DFT results

DFT-HSE06 run on triclinic Ta2Mg2O7(001) slab in No. 2, terminated by O over O and Ta, from the bulk band edges finished: electron affinity = 3.32 eV
DFT-HSE06 run on orthorhombic bismuth chromite(001) slab, terminated by 2 O over O, from the bulk band edges finished: electron affinity = 1.84 eV
DFT-r2SCAN run on hexagonal CaAl9ZrO18B(11-20) slab in No. 176, terminated by a half-occupied layer of Ca2Zr2B2 over O, from the bulk band edges finished: electron affinity = 1.14 eV
DFT-HSE06 run on BaHfTe3 in Pnma, (101) surface, ending in half a plane of Te over Ba, from the bulk band edges finished: electron affinity = 4.31 eV